Simulation summary

Calculations on Zn5SSe2Te2 (#8) with PET-OMat-S (machine-learned potential) yield a formation enthalpy of -0.61 eV per atom.
Calculations on Fe8Ga (I4/mmm) with BEEF-vdW (remark: doubtful: it includes the strain energy of another functional's geometry) yield a formation enthalpy of -0.04 eV per atom.
With OFR2, we obtain for Zr2Co2Al (#71) (remark: doubtful: it includes the strain energy of another functional's geometry) a formation enthalpy of -0.47 eV per atom.
With rMS-RPBEl, we obtain for Sr2Pd2In3 (#12) (remark: doubtful: it includes the strain energy of another functional's geometry) a formation enthalpy of -0.61 eV per atom.
Calculations on HfZr3Se6 (R3) with SG4 (remark: doubtful: it includes the strain energy of another functional's geometry) yield a formation enthalpy of -1.35 eV per atom.
With DFT (LDA), we obtain for SrCaIn2Al2Te8 (#89) (remark: doubtful: it includes the strain energy of another functional's geometry) a formation enthalpy of -0.76 eV per atom.
With DFT-HSE06, we obtain for BaPt2Ga2 (#129) (remark: doubtful: it includes the strain energy of another functional's geometry) a formation enthalpy of -0.89 eV per atom.
Calculations on Ti2CrIr (#225) with DFT-r2SCAN yield a formation enthalpy of -0.59 eV per atom.